DFT results

the short-circuited Mo(110)/Pca2_1-Hf0.5Zr0.5O2(001)/Mo(110) heterostructure (t = 8 cation layers, cation-ordered, Mo (bcc) strained to lattice-match the film, abrupt monodomain model, P = 0 for cubic fluorite, 1/2 excess O per outermost cation site at the upper interface) was studied in LDA on r2SCAN+rVV10 geometries (remark: not checked against measurements; such voltages were far off in lab checks, mostly with the wrong sign), where its built-in voltage (ΦBn,top − ΦBn,bottom)/q at D = 0 equals -0.06 V. Within r2SCAN+rVV10, the short-circuited W(110)/Pca2_1-HfO2(001)/W(110) heterostructure (8 cation planes thick, bcc W strained to fit the film, abrupt single-domain model, polarization counted from cubic fluorite, with 1 O added for each outermost cation at its top interface) (remark: not checked against measurements; such voltages were far off in lab checks, mostly with the wrong sign) is found to have a built-in voltage (ΦBn,top − ΦBn,bottom)/q at D = 0 of -0.09 V. Within TASK on r2SCAN+rVV10 geometries, a shorted capacitor of polar (Pca21) Hf0.5Zr0.5O2 (001) on Ti-ended TiN(111) and under Ta-ended TaN(111) (8 cation planes thick, ordered alloy, rock-salt TiN and rock-salt TaN strained to fit the film, abrupt single-domain model, polarization counted from cubic fluorite) (remark: not checked against measurements; an electrode reconstructed; such voltages were far off in lab checks, mostly with the wrong sign) is found to have a built-in voltage (ΦBn,top − ΦBn,bottom)/q at D = 0 of 0.84 V. Within RPBE on r2SCAN+rVV10 geometries, a polar Pca2_1 Hf0.5Zr0.5O2(001) slab between the Ta faces of two TaN(111) electrodes shorted together (8 cation planes thick, ordered alloy, rock-salt TaN strained to fit the film, abrupt single-domain model, polarization counted from cubic fluorite, with 1 O added for each outermost cation at its top interface) (remark: not checked against measurements; an electrode reconstructed; such voltages were far off in lab checks, mostly with the wrong sign) is found to have a built-in voltage (ΦBn,top − ΦBn,bottom)/q at D = 0 of -0.53 V. the short-circuited W(110)/Pca2_1-Hf0.5Zr0.5O2(001)/W(110) heterostructure (8 cation planes thick, ordered alloy, bcc W strained to fit the film, abrupt single-domain model, polarization counted from cubic fluorite, with Ta in place of all the outermost cations and 1/2 O added for each outermost cation at its top interface) was studied in LDA on r2SCAN+rVV10 geometries (remark: not checked against measurements; such voltages were far off in lab checks, mostly with the wrong sign), where its built-in voltage (ΦBn,top − ΦBn,bottom)/q at D = 0 equals -0.05 V. Within r2SCAN+rVV10, a wurtzite-phase Al0.67Sc0.33N (0001) layer between two grounded Ti-terminated TiN (111) contacts (8 cation planes thick, ordered alloy with zigzag chains of the rarer cation, rock-salt TiN strained to fit the film, single domain, with Ga in place of all the outermost cations at its top interface) (remark: not checked against measurements; the electrode is strained by up to 5.6%; an interface reacted; carriers spilled into the film in r2SCAN+rVV10, so barriers and fields reflect a pinned band edge, not the interface; such voltages were far off in lab checks, mostly with the wrong sign) is found to have a built-in voltage (ΦBn,top − ΦBn,bottom)/q at D = 0 of -1.14 V. Within RPBE on r2SCAN+rVV10 geometries, FE Hf0.5Zr0.5O2(001) (Pca2_1) between Si-terminated CoSi2(001) plates with no voltage across them (8 cation planes thick, ordered alloy, fluorite-type CoSi2 strained to fit the film, abrupt single-domain model, polarization counted from cubic fluorite, with 1/2 O added and 1/2 H added for each outermost cation at its top interface) (remark: not checked against measurements; the electrode is strained by up to 5.1%; an electrode reconstructed; electrons in the film probably pin an interface's barrier; such voltages were far off in lab checks, mostly with the wrong sign) is found to have a built-in voltage (ΦBn,top − ΦBn,bottom)/q at D = 0 of -0.11 V. a wurtzite Al0.67Sc0.33N (0001) film on a Pt(111) bottom contact and under a Pd(111) top contact, electrodes shorted (8 cation planes thick, ordered alloy with zigzag chains of the rarer cation, fcc Pt and fcc Pd strained to fit the film, abrupt single-domain model) was studied in r2SCAN+rVV10 (remark: not checked against measurements; such voltages were far off in lab checks, mostly with the wrong sign), where its built-in voltage (ΦBn,top − ΦBn,bottom)/q at D = 0 equals -0.06 V.